First-principles data

r2SCAN meta-GGA predicts that Ho2Pt (space group Pnma) has a net transport spin polarization along the majority-spin direction of 0.00 %, a min. plasma freq. over all directions of 1.91 eV, a maximum plasma frequency over all directions of 3.18 eV, a ρ0λ of 20.7 10⁻¹⁶ Ω m², a ρ × λ (best axis) of 14.1 10⁻¹⁶ Ω m² and a resistivity × electron MFP, worst axis of 34.9 10⁻¹⁶ Ω m².
r2SCAN meta-GGA gives Cu3SeS2 (space group Imm2) a net transport spin polarization along the majority-spin direction of 0.00 %, a min. plasma freq. over all directions of 4.63 eV, a maximum plasma frequency over all directions of 5.55 eV, a ρ0λ of 9.5 10⁻¹⁶ Ω m², a ρ × λ (best axis) of 8.3 10⁻¹⁶ Ω m² and a resistivity × electron MFP, worst axis of 11.1 10⁻¹⁶ Ω m².
r2SCAN meta-GGA predicts that NaBa2SrTi2Ta2O12 (space group P-4m2) has a net transport spin polarization along the majority-spin direction of 0.00 %, a min. plasma freq. over all directions of 2.52 eV, a maximum plasma frequency over all directions of 2.54 eV, a ρ0λ of 30.3 10⁻¹⁶ Ω m², a ρ × λ (best axis) of 30.2 10⁻¹⁶ Ω m² and a resistivity × electron MFP, worst axis of 30.4 10⁻¹⁶ Ω m².
r2SCAN meta-GGA gives Ti3Mo (space group Immm) a net transport spin polarization along the majority-spin direction of 0.00 %, a min. plasma freq. over all directions of 3.36 eV, a maximum plasma frequency over all directions of 4.95 eV, a ρ0λ of 9.0 10⁻¹⁶ Ω m², a ρ × λ (best axis) of 6.5 10⁻¹⁶ Ω m² and a resistivity × electron MFP, worst axis of 14.1 10⁻¹⁶ Ω m².
r2SCAN meta-GGA predicts that ScHfN2 (space group R-3m) has a net transport spin polarization along the majority-spin direction of 0.00 %, a min. plasma freq. over all directions of 6.51 eV, a maximum plasma frequency over all directions of 6.86 eV, a ρ0λ of 10.8 10⁻¹⁶ Ω m², a ρ × λ (best axis) of 10.2 10⁻¹⁶ Ω m² and a resistivity × electron MFP, worst axis of 11.2 10⁻¹⁶ Ω m².
r2SCAN meta-GGA predicts that Ba2HgTaO6 (space group Fm-3m) has a net transport spin polarization along the majority-spin direction of 0.00 %, a min. plasma freq. over all directions of 3.33 eV, a maximum plasma frequency over all directions of 3.33 eV, a ρ0λ of 20.8 10⁻¹⁶ Ω m², a ρ × λ (best axis) of 20.8 10⁻¹⁶ Ω m² and a resistivity × electron MFP, worst axis of 20.8 10⁻¹⁶ Ω m².
r2SCAN meta-GGA gives SbPo2Te2 (space group R-3m) a net transport spin polarization along the majority-spin direction of 0.00 %, a min. plasma freq. over all directions of 6.02 eV, a maximum plasma frequency over all directions of 7.76 eV, a ρ0λ of 11.2 10⁻¹⁶ Ω m², a ρ × λ (best axis) of 9.9 10⁻¹⁶ Ω m² and a resistivity × electron MFP, worst axis of 15.1 10⁻¹⁶ Ω m².
r2SCAN+rVV10 gives ErGa (space group Cmcm) a net transport spin polarization along the majority-spin direction of 36 %, an rms group velocity of electrons at the Fermi energy of 4.38 10⁵ m/s, a min. plasma freq. over all directions of 2.83 eV, a ρ0λ of 19.3 10⁻¹⁶ Ω m², a ρ × λ (best axis) of 14.6 10⁻¹⁶ Ω m² and a resistivity × electron MFP, worst axis of 27.4 10⁻¹⁶ Ω m².
r2SCAN meta-GGA gives ordered Zr0.25Ti0.75 (space group P6/mmm) a net transport spin polarization along the majority-spin direction of 0.00 %, a min. plasma freq. over all directions of 1.75 eV, a maximum plasma frequency over all directions of 2.62 eV, a ρ0λ of 26.4 10⁻¹⁶ Ω m², a ρ × λ (best axis) of 18.4 10⁻¹⁶ Ω m² and a resistivity × electron MFP, worst axis of 33.8 10⁻¹⁶ Ω m².
r2SCAN meta-GGA gives CsNi2P2 (space group I4/mmm) a net transport spin polarization along the majority-spin direction of 0.00 %, a min. plasma freq. over all directions of 1.12 eV, a maximum plasma frequency over all directions of 5.68 eV, a ρ0λ of 14.4 10⁻¹⁶ Ω m², a ρ × λ (best axis) of 9.8 10⁻¹⁶ Ω m² and a resistivity × electron MFP, worst axis of 244.7 10⁻¹⁶ Ω m².
r2SCAN meta-GGA gives DyNiAl4 (space group Cmcm) a net transport spin polarization along the majority-spin direction of 0.00 %, a min. plasma freq. over all directions of 2.95 eV, a maximum plasma frequency over all directions of 5.18 eV, a ρ0λ of 16.7 10⁻¹⁶ Ω m², a ρ × λ (best axis) of 12.3 10⁻¹⁶ Ω m² and a resistivity × electron MFP, worst axis of 32.9 10⁻¹⁶ Ω m².
r2SCAN+rVV10 gives Sr3Ag8TiNb3O13 (space group P-1) a net transport spin polarization along the majority-spin direction of 0.00 %.